Simulation summary

At the r²SCAN+rVV10 level, the (110) facet of Sr4As2O (space group I4/mmm, No. 139) shows a surface energy per unit area of 0.8 J/m^2.
At the r2SCAN level, the (110) facet of columbite-type V2MgO6 shows a surface energy per unit area of 0.8 J/m^2.
At the r²SCAN+rVV10 level, the (30-1) facet of Bi16Al31IrSb16 (space group C2, No. 5) shows a surface energy per unit area of 0.8 J/m^2.
According to r²SCAN+rVV10, the (001) facet of UBaO3 (space group Pnma, No. 62) has a surface energy per unit area of 0.9 J/m^2.
At the r2SCAN level, the (010) facet of AlMn4V3 (space group Pmmm, No. 47) shows a surface energy per unit area of 2.2 J/m^2.
According to r2SCAN, the (101) facet of V2Mg2SrO8 (space group I41cd, No. 110) has a surface energy per unit area of 0.9 J/m^2.
At the r2SCAN level, the (001) facet of Cu3PdLa3 (space group Imm2, No. 44) shows a surface energy per unit area of 0.6 J/m^2.
At the r2SCAN level, the (310) surface of Sc2In3 (space group P4/m) shows a surface energy per unit area of 1.0 J/m^2.
At the r2SCAN level, the (100) facet of CoYSi2 (space group Cmcm, No. 63) (nonmagnetic calculation) shows a surface energy per unit area of 1.8 J/m^2.
According to r2SCAN, the (10-14) surface of Ba3Co10O17 (space group R-3m) has a surface energy per unit area of 1.1 J/m^2.
At the r2SCAN level, the (11-20) facet of δ-Al3Ni2 (nonmagnetic calculation) shows a surface energy per unit area of 1.9 J/m^2.
At the r2SCAN level, the (10-17) facet of GaFe6 (space group R-3m, No. 166) shows a surface energy per unit area of 2.2 J/m^2.
According to r2SCAN, the (310) surface of MgAl2S4 (space group Fd-3m) has a surface energy per unit area of 0.6 J/m^2.
According to r2SCAN, the (10-11) facet of Pd15P2 (space group R-3, No. 148) has a surface energy per unit area of 1.6 J/m^2.
According to r2SCAN, the (201) facet of Ti5Si4 (space group P41212, No. 92) has a surface energy per unit area of 2.2 J/m^2.
According to r2SCAN, the (11-2) facet of Pt7Rh16Mo (space group Cm, No. 8) has a surface energy per unit area of 2.5 J/m^2.